Simulation summary

Q: What does harmonic transition-state theory on r²SCAN+rVV10//rev-vdW-DF2 give for the elementary step HCOOH* → COOH* + H* on O-covered Ru(10-15) with 8.9 preadsorbed O atoms per nm² (in-plane cell area 1.35 nm²) (remark: the same calculation in rev-vdW-DF2 missed its lab check on clean surfaces' barriers; the layer rearranges into a higher form than its reference, and a lower one may exist; the search may have missed a lower arrangement of the layer; any barrier to entering the layer is left out)?
A: The log10 γ (reaction probability per gas-phase collision with the surface, no blocking by the layer, 300 °C) is -3.3.

Q: What does DFT-r2SCAN give for interstitial O near the Al2O3/Ge(001) interface (1.5 Å into the Ge from interface 2, the lower (001) face of Ge against Al2O3, bonded to 2 Ge at charge 0, bonded to 1 Al + 2 Ge at charge -2) (remark: one site in one model; one charge is only metastable; not converged with the cell's size; the same calculation in HSE06 missed its lab check)?
A: The trap energy ET − EV for the 0/-1 transition, referenced to the Ge valence band is 0.94 eV, the trap energy ET − EV for the 0/-2 transition, referenced to the Ge valence band is 0.65 eV and the trap energy ET − EV for the -1/-2 transition, referenced to the Ge valence band is 0.36 eV.

Task: estimate the DFT-HSE06 result for a substitutional scandium impurity at the molybdenum site (Sc(Mo)) in 2H-moly disulfide (chemical potentials referenced to the elemental phases) (remark: a hybrid suits this metal reservoir poorly; not checked against measurements).
Answer: formation energy with the Fermi level at midgap -0.19 eV

Task: estimate the DD-PBE0 on HSE06 geometries result for a substitutional platinum impurity at the hafnium site (Pt(Hf)) in hafnium zirconate (HfZrO4) [Pc] (polar orthorhombic phase, Hf and Zr in alternate (001) planes, charge -3, spin 1/2, about C1 symmetry, nucleus: Hf with 7 O at 1.99 to 2.29 Å, 3.21 Å from the atom with the most spin) (remark: this charge is never the stable one).
Answer: N↑ − N↓ in the atom's Voronoi cell -0.005 electrons

Q: What does DFT-HSE06 give for oxygen-vacancy–sulfur complex near the interface of an amorphous HfO2 film on amorphous InGaZnO4 (z = 0.0 Å into amorphous HfO2, with z = 0 at interface 1) (remark: one site in one model; this method missed its lab check)?
A: The one third of the trace of the 33S hyperfine tensor A, atom with the most spin, charge state +1 is 16.5 MHz.

Q: What does DFT-PBEsol give for perovskite BaTiO3 with 1 Mg for Ti and 1 O vacancy in 8 formula units (lowest arrangement found, stress-free, space group Cm, pseudocubic axes a ≤ b ≤ c) (remark: the same calculation in PBEsol on the r2SCAN+rVV10 structure missed its lab check)?
A: The optical dielectric constant along the a axis is 5.73, the bb component of the electronic dielectric tensor is 5.73 and the optical dielectric constant along the c axis is 5.49.

Q: What does r²SCAN+rVV10 give for the initially bare anatase TiO2(001) surface at an adsorbed HF coverage of 5.5 nm⁻² (surface area of 1.28 nm² per cell) (remark: a rebuilt layer, which a real surface needn't reach; from a provisional projection; the starting surface has a lower form)?
A: The average ICOHP of the H-O bonds for added H coordinated to 1 O is -9.17 eV and the mean H-O bond order (ICOBI) for added H bonded to 1 O is 0.74.

Task: estimate the r²SCAN+rVV10 result for wurtzite-type AlN containing Si at 6.25% of cation sites and charge-balancing cation vacancies at 2.08% of cation sites (ε = +2% (biaxial), (0001) film, Al44Si3N48 SQS supercell, collective wurtzite-to-wurtzite inversion via the layered-hexagonal geometry) (remark: this method missed its lab check; real films switch at far lower fields).
Answer: Ec (intrinsic, max. path slope, forward) 28.4 MV/cm and Ec,int from the path's maximum slope, backward direction 28.5 MV/cm

Task: estimate the r²SCAN+rVV10//rev-vdW-DF2 result for ligand dissociation on Al/Ru-terminated RuAl(110) (*Al(N(CH3)2)(Cp) → *Al(Cp) + *N(CH3)2) (remark: this method puts whole depositions too far uphill; an adsorbate's ring lies on the surface, and has nearly left its metal; the slab's lower magnetic state isn't used).
Answer: ΔE of reaction with adsorbates at infinite separation 0.67 eV

Q: What does DFT-HSE06 give for a substitutional nitrogen impurity at the oxygen site complexed with a substitutional magnesium impurity at the scandium site (N(O)–Mg(Sc)) in cubic scandium sesquioxide [Ia-3] (lowest-energy structure taken separately for each charge) (remark: not checked against measurements)?
A: The relaxation volume for q = +3, EF at the VBM is 8.2 Å³ and the ΔV_rel (q = +3, EF = EC) is 12.1 Å³.

Task: estimate the DFT-r2SCAN result for lattice diffusion of P in fcc Rh (remark: this method missed its lab check).
Answer: relative energy of substitutional P, referenced to the most stable P state there 0.00 eV, relative stability of the P_Rh–V_Rh pair (energy above the most stable P state there) 1.33 eV and energy of interstitial or interstitialcy P above the most favourable P configuration there 1.03 eV

Q: What does r²SCAN on HSE06 geometries give for a substitutional niobium impurity at the zirconium site (Nb(Zr)) in monoclinic zirconium(IV) oxide [P21/c] (charge 0, spin 1/2, about C1 symmetry, nucleus: O with 2 Zr at 2.07 to 2.08 Å and 1 Nb at 2.08 Å, 2.08 Å from the atom with the most spin)?
A: The N↑ − N↓ in the atom's Voronoi cell is 0.013 electrons.